ωB97M-V//r2SCAN+rVV10 run on HCl(ads) on bare β-phase Si3N4(10-10), coverage 0.76 per nm², intact (remark: not checked against measurements; at best metastable, as a reacted form is lower in r2SCAN+rVV10) finished: E_ad (negative values indicate attraction to the surface) = -0.65 eV
r2SCAN+rVV10 run on EtOH adsorbed on Ir(111), with a quarter layer of O in fcc hollows (2×2), coverage 0.98 per nm², intact (remark: not checked against measurements) finished: E_ad (negative values indicate attraction to the surface) = -1.15 eV
RPBE-D3//r2SCAN+rVV10 run on NiCp2 adsorbed on amorphous Al2O3 with 7.2 OH per nm², coverage 0.90 per nm², intact (remark: not checked against measurements; one small patch, and a learned potential made the glass; the surface is metastable, as it has a lower form) finished: E_ad (negative values indicate attraction to the surface) = -0.86 eV
RPA@PBEsol//r2SCAN+rVV10 run on NH3 adsorbed on fluorinated monoclinic HfO2(-111), with 18.3 F per nm², coverage 0.76 per nm², intact (remark: not checked against measurements; the surface is metastable, as it has a lower form; a bond of the surface opens) finished: E_ad (negative values indicate attraction to the surface) = -1.37 eV
HSE06-D3//r2SCAN+rVV10 run on AlEt3 adsorbed on bare Si(100), with buckled dimers (p(2×2)), coverage 0.85 per nm², intact (remark: the same calculation in r2SCAN+rVV10 missed its lab check; counts from the monomer, though the vapour can be largely dimers; at best metastable, as a reacted form is lower in r2SCAN+rVV10) finished: E_ad (negative values indicate attraction to the surface) = -1.58 eV
RPBE-D3//r2SCAN+rVV10 run on H2O on the siloxane-terminated α-quartz SiO2(0001) surface, coverage 0.70 per nm², intact (remark: not checked against measurements) finished: E_ad (negative values indicate attraction to the surface) = -0.20 eV
HSE06-D3//r2SCAN+rVV10 run on CH4-adsorbed hydroxylated bixbyite Y2O3 (111) surface, 3.1 bridging OH groups/nm², coverage 0.52 per nm², intact (remark: not checked against measurements) finished: E_ad (negative values indicate attraction to the surface) = -0.34 eV
rev-vdW-DF2 run on Hf(MeCp)2Me(OMe) adsorbed on bare Mo(110), coverage 0.65 per nm², intact (remark: the same calculation in r2SCAN+rVV10 missed its lab check; partly dissociated, with a bond stretched by over 18%; at best metastable, as a reacted form is lower in r2SCAN+rVV10) finished: E_ad (negative values indicate attraction to the surface) = -1.95 eV
RPA@PBEsol//r2SCAN+rVV10 run on TiCl4 on unpassivated Cu2O(111), coverage 0.81 per nm², intact (remark: not checked against measurements; distant slab atoms move, so it may depend on the cell's size; the surface is metastable, as it has a lower form) finished: E_ad (negative values indicate attraction to the surface) = -2.95 eV
ωB97M-V//r2SCAN+rVV10 run on methanol on the bare GaAs(110) surface, coverage 0.74 per nm², intact (remark: the same calculation in r2SCAN+rVV10 missed its lab check) finished: E_ad (negative values indicate attraction to the surface) = -1.03 eV
RPA@PBEsol//r2SCAN+rVV10 run on H2S on AlN(0001) with the top Al atoms 75% NH2- and 25% NH3-covered, coverage 1.00 per nm², intact (remark: not checked against measurements; the slab has an unscreened polarization field) finished: E_ad (negative values indicate attraction to the surface) = -0.14 eV
rev-vdW-DF2 run on CH3F/Ru(0001), clean surface, coverage 0.99 per nm², intact (remark: the same calculation in r2SCAN+rVV10 missed its lab check) finished: E_ad (negative values indicate attraction to the surface) = -0.28 eV